Crystal  Space group  Case  Theory  Electronic DOS in a window of about ±0.4 eV centered on the Fermi energy [states/eV per atom]
Ni2Al5  C2/c  -  DFT-HSE06  0.237
tetragonal Mo3B2  P4/mbm, #127  Ga(Mo) defect (6-fold site), 1 in 18  r2SCAN+SOC  0.466
tetragonal YHfPt6  P4/mmm, #123  neutral V(Y) defect, 32-atom cell  r2SCAN+SOC  0.636
cubic PtAg3  Pm-3m, #221  Au(Pt) defect, 1 in 8  AM05  0.301
Pd3Ag2S  P4132  neutral Ag-on-Pd antisite, 24-atom cell  SCAN  0.315
monoclinic Hf2ZnC  P21/m, #11  neutral V(C) defect, 32-atom cell  DFT-r2SCAN  0.445
Zr2AuGe2  P4/mbm  Sc substituting for Zr, 1 in 12  DFT-r2SCAN  0.374
ScAg2Zn  P4mm  -  DFT-PBEsol  0.618
MgPd3In3  R-3m  -  DFT-PBEsol  0.404
CSn3  Pmmn  -  DFT-r2SCAN  0.350
monoclinic HfZrSnS2Te3Se  Cm, #8  -  DFT-PBEsol  0.370
tetragonal Ca2MgAg4Al3  P-4m2, #115  -  optB86b-vdW  0.489